Calculated properties

1. orthorhombic InTb6Si2 [Immm, orthorhombic], (211) facet: r2SCAN E_surf 1.22 J/m²
2. K2Zn7Sn2As8 [P42/nmc]: r2SCAN+rVV10 theoretical band-gap energy 0.08 eV
3. Ni2IrGa3 [Cmmm], (001) surface, no spin: r2SCAN E_surf 1.58 J/m²
4. hexagonal RuBiBa2O6 [P63/mmc, hexagonal], (0001) facet: r2SCAN (remark: perhaps lowered by a distortion) E_surf 0.57 J/m²
5. trigonal LaCa2PI4 [P3m1, trigonal]: r2SCAN volumetric mass density 4.08 g/cm3, formation energy with respect to competing phases 44 meV atom⁻¹, cohesive energy of the solid 3.87 eV atom⁻¹
6. tetragonal Rh4NbGe [P4/mmm, tetragonal]: r2SCAN theoretical band-gap energy 0.00 eV
7. orthorhombic YLaO3 [Pnma, orthorhombic]: r2SCAN ΔH_f -3.77 eV atom⁻¹
8. CuVO3 [C2/c]: r2SCAN+U volume per atom 13.1 Å^3/atom
9. CaAgAsO4 [Pnma]: HSE06 magnetization M 0.00 μB per atom
10. tetragonal Be10Cd9PbTe20 [I-4, tetragonal]: r2SCAN+rVV10 volumetric mass density 5.69 g/cm3, formation energy with respect to competing phases 45 meV atom⁻¹, cohesive energy of the solid 3.04 eV atom⁻¹
11. monoclinic AlIn2Mg4CuAgLiS10 [C2, monoclinic]: HSE06 theoretical lowest direct bandgap 2.51 eV, theoretical band gap with SOC 2.50 eV
12. cubic Zn2Mn6BN [Fm-3m, cubic]: r2SCAN volumetric mass density 6.29 g/cm3, formation energy with respect to competing phases 85 meV atom⁻¹, cohesive energy of the solid 3.58 eV atom⁻¹, density of states at the Fermi level 0.40 per eV per atom
13. orthorhombic In4ZnCdLi4Se4S6 [Pmc21, orthorhombic]: r2SCAN+rVV10 volume per atom 23.7 Å^3/atom
14. orthorhombic GaIr2NiMg2 [Cmcm, orthorhombic]: r2SCAN B_0 162 GPa
15. tetragonal GaInCuAgS4 [I-4, tetragonal], P on the S site (P(S)): the study of a defect (r2SCAN+rVV10, against HSE06's band edges) ΔH_f of the defect at E_F = E_VBM + E_g/2 in its most favorable growth limit 1.49 eV, acceptor-related photoluminescence band maximum ħω_max 0.77 eV, classical capture barrier height in the configuration coordinate diagram 1.30 eV
16. rhombohedral ScSbSe3 [R3m, rhombohedral]: HSE06 with spin-orbit coupling minimum direct gap minus fundamental gap from HSE06 with spin-orbit coupling 0.00 eV, HSE06 band gap reduction due to spin-orbit coupling 0.26 eV
17. Bi3GeVMoO12 [P2]: r2SCAN volumetric mass density 7.17 g/cm3, formation energy with respect to competing phases 23 meV atom⁻¹, cohesive energy of the solid 4.92 eV atom⁻¹
18. KBa3Cu3P3 [R3m]: r2SCAN+rVV10 ΔH_f -0.72 eV atom⁻¹
19. monoclinic SnGa6O10F2 [Cm, monoclinic], (010) facet: band alignment in G0W0 (on r2SCAN's bands) ionization energy (G0W0) 9.07 eV, EA (G0W0, most stable surface) 4.46 eV
20. orthorhombic Zn4Pt9Ni2Mg [Pmmm, orthorhombic], (101) facet: r2SCAN E_surf 1.55 J/m²
21. hexagonal Pd9Cs2Ge2Si2 [P-62m, hexagonal]: r2SCAN magnetization M 0.00 μB per atom
22. Ac2PtSn6 [Cmmm]: r2SCAN magnetization M 0.00 μB per atom
23. tetragonal AlTi2GeSbTe [P-4m2, tetragonal]: r2SCAN ΔH_f -0.49 eV atom⁻¹
24. monoclinic Mg8SbP3N12 [Cm, monoclinic], (010) facet: DD-RSH-CAM, as a correction to r2SCAN+rVV10 (remark: a learned potential puts a cut that couldn't be used 0.27 J/m² lower) IP (DD-RSH-CAM, most stable surface) 5.15 eV, depth of the DD-RSH-CAM conduction band minimum below the vacuum level 0.32 eV
25. tetragonal WTl4O5 [I4, tetragonal]: evGW0 from r2SCAN minimum vertical QP gap in eigenvalue-only self-consistent GW with fixed W (evGW0) 3.38 eV
26. tetragonal Al8Be4Mg4LaSrBaCsN16 [I-4, tetragonal]: r2SCAN ΔH_f -1.22 eV atom⁻¹
27. NbV5Ni4Si2 [Imma]: r2SCAN maximum local magnetic moment 1.44 μB, net magnetization 0.00 T, unsigned degree of spin polarisation at E_F 0.00 %, lowest energy among non-FM spin configurations, referenced to FM -34 meV per magnetic atom
28. orthorhombic AlReWSi3 [Amm2, orthorhombic]: r2SCAN ΔH_f -0.38 eV atom⁻¹
29. triclinic ZnBeMn11Ca5P12 [P1, triclinic]: r2SCAN volumetric mass density 3.64 g/cm3, formation energy with respect to competing phases 44 meV atom⁻¹, cohesive energy of the solid 3.91 eV atom⁻¹
30. Al5C3N [P63/mmc], (10-10) surface: r2SCAN E_surf 1.76 J/m²
31. cubic Ga2Te3 [Fd-3, cubic]: r2SCAN+rVV10 magnetization M 0.00 μB per atom
32. orthorhombic Pt4Cs2Ge3Si [Cmcm, orthorhombic], (010) facet: RPBE workfunction 1.38 eV